Calculated properties

Mg2IrPd (P4/mmm) by r2SCAN -> R(450 nm) 60 %, R(550 nm) 64 %, R(633 nm) 64 %, R(650 nm) 64 %
Co₂H₉Rb₃ (P6₃/mmc, hexagonal) by r2SCAN -> convex hull distance ΔE_hull 0.0 meV atom⁻¹, atomization energy per atom 2.57 eV per atom, ρ_calc 3.06 g/cm3
AsGa₂Hf₆ (P6̄2m, hexagonal) by r2SCAN -> total DOS at the Fermi energy calculated with SOC 0.58 per eV per atom
As₃CTe₄Y₈ (R3̄m, rhombohedral) by r2SCAN+rVV10 -> ωp 3.31 eV, root-mean-square Fermi velocity 5.50 ×10⁵ m/s, resistivity–mean free path product (ρλ) 25.7 ×10⁻¹⁶ Ω m², lowest plasma frequency ωp 2.60 eV, largest principal plasma frequency 3.62 eV, ρ0λ along the best axis 21.7 ×10⁻¹⁶ Ω m²
NH₄B₆PO₁₀(OH)₄·H₂O (P1̄, triclinic) by r2SCAN+rVV10 shifted to the HSE06 gap -> refractive index at 589 nm for light polarized at 33° to a 1.46, refractive index n at 44° from [010] (λ = 589 nm) 1.54, refractive index at 589 nm at 39° to the c axis 1.55
AuBa₂P (R3̄m, rhombohedral) by r2SCAN+rVV10 -> C11 54.8 GPa, C12 17.4 GPa, C13 24.1 GPa, C33 35.5 GPa, C44 23.1 GPa, C14 9.5 GPa
BiHfZr (I4mm, tetragonal) by r2SCAN -> mean Bader effective charge QB of Hf 0.43 e, mean Bader effective charge QB of Zr 0.74 e, mean Bader effective charge QB of Bi -1.17 e
Ca₃Ga₃PtSi₂ (P6̄2m, hexagonal) by r2SCAN -> cell volume per atom 19.7 Å3/atom
Al₂Te₅ (I4/m, tetragonal) by r2SCAN+rVV10 -> bulk modulus B0 23 GPa
H₆IrNaRa (F4̄3m, cubic) by r2SCAN -> H NQR frequency ν_NQR (highest line) 0.064 MHz
Pb2(SO4)F2 (C2/c) by HSE06 -> calculated Eg^dir 5.15 eV, calculated band gap in the presence of spin-orbit coupling 4.54 eV, calculated minimum vertical band gap in the presence of SOC 4.67 eV
C₁₂H₁₆Br₂ (P2₁/c, monoclinic) by r2SCAN+rVV10 shifted to the HSE06 gap -> long-wavelength limit of the optical refractive index n∞ 1.84, high-frequency relative permittivity 3.37, real refractive index (589 nm) 1.89, Δn (long-wavelength limit) 0.255, birefringence at 589 nm 0.311, Abbe number (νd) 18
As₃GaSe₄Y₈ (R3̄m, rhombohedral) by r2SCAN -> real part of the dielectric function at 633 nm 3.2, optical dielectric constant (imaginary part, 633 nm) 4.8
SrEuHf2O6 (Cmmm) by r2SCAN -> absolute local spin moment on Eu including SOC 6.76 μB
HfIn₃Ti₄ (P4/mmm, tetragonal) by r2SCAN -> maximum spin moment within an atomic sphere 0.78 μB
Au₁₇Sc₂ (R3̄m, rhombohedral) by r2SCAN -> net magnetization 0.030 T, spin polarization at the Fermi level 7 %
HfTe₃Ti (P2₁/m, monoclinic) by r2SCAN+rVV10 -> maximum spin moment within an atomic sphere 0.86 μB
TmCdInCl6 (P-31c) by r2SCAN+rVV10 -> in-plane (ab) hole effective mass 1.8 m0, hole mass parallel to the c-axis 0.77 m0
AgAl₄Pt₃Y₂ (P4̄m2, tetragonal) by r2SCAN -> shortest Pt–Al distance 2.43 Å, shortest Ag–Al distance 2.54 Å, shortest Y–Pt distance 3.20 Å
CoPtRh (C2/m, monoclinic) by r2SCAN -> heat of formation -0.07 eV per atom
Rb2NiVS4 (Fddd) by r2SCAN+rVV10 -> electron effective mass mn* (density of states) 6.6 m0, NC (300 K) 4.2e+20 cm⁻³, energy offset of the next same-spin conduction band 0.59 eV, effective mass of holes 5.4 m0, density of states effective mass of holes 8.7 m0, effective valence band density of states (300 K) 6.5e+20 cm⁻³
CoRuSb4 (P2/m) by r2SCAN -> K/G 1.40, longitudinal sound velocity 5.09 km/s, S-wave velocity VS 3.08 km/s, Debye velocity 3.40 km/s, ΘD 369 K, minimum lattice thermal conductivity 0.83 W/(m K)
C8H5NO8U (C2/c) by r2SCAN+rVV10 -> K/G 2.30, longitudinal sound velocity 3.80 km/s, S-wave velocity VS 1.99 km/s, Debye velocity 2.23 km/s, ΘD 298 K, minimum lattice thermal conductivity 0.87 W/(m K)
Sm(HCO2)3 (R3m) by r2SCAN -> mean Bader effective charge QB of Sm 2.35 e, mean Bader effective charge QB of H 0.13 e, mean Bader effective charge QB of C 1.68 e, mean Bader effective charge QB of O -1.29 e